Rh₃W (Pmmn) by HSE => computed band-gap energy 0.0 eV